Computed values

With r²SCAN+rVV10, we obtain for Cs2O7Tl12 [P-3, #147] an electric field gradient (EFG) V_zz at cesium nuclei of -7.41 ×10²¹ V/m², a cesium electric field gradient (EFG) asymmetry parameter of 0.00, a modulus of the cesium nuclear quadrupole coupling e²Qq/h of 0.615 MHz and a highest Cs NQR frequency of 0.132 MHz.
Calculations on Sr2CoCmO6 [P-1] with r²SCAN+U yield an effective mass of holes in the [011] direction of 0.41 m₀, a hole effective mass along a direction 3° from [01−1] of 3.2 m₀ and a hole effective mass at 3° from the a* axis of 4.9 m₀.
Calculations on SiTe3Tl3 [P-1, #2] with r²SCAN+rVV10 yield an average Bader volume per Tl atom of 31.8 Å³, an average Bader volume per Si atom of 15.5 Å³ and an average Bader volume per Te atom of 40.8 Å³.
With r2SCAN, we obtain for PtRhZn6 [Fmmm, #69] a ⟨q_Bader⟩(Rh) of -0.58 e, a ⟨q_Bader⟩(Pt) of -0.95 e and a ⟨q_Bader⟩(Zn) of 0.26 e.
With r2SCAN, we obtain for GaNiPt [Pnma, #62] a real permittivity ε′ at 633 nm of -4.6 and an imaginary part of the dielectric function at 633 nm of 22.
With r2SCAN, we obtain for Ni2AgSi4 [R-3m] a modulus of rigidity (G) of 59.5 GPa, a modulus of elasticity of 156 GPa, a lateral contraction ratio ν of 0.31, a ρ of 5.64 g/cm^3, a B of 138 GPa and a universal anisotropy index A^U of 0.83.
With r2SCAN, we obtain for Hf8C4N3 [C2/m] a stiffness matrix element C46 of -0.1 GPa.
Calculations on Au3Ga2Sr2 [Cmcm, #63] with r2SCAN yield a ⟨q_Bader⟩(Sr) of 1.42 e, a ⟨q_Bader⟩(Au) of -1.08 e and a ⟨q_Bader⟩(Ga) of 0.20 e.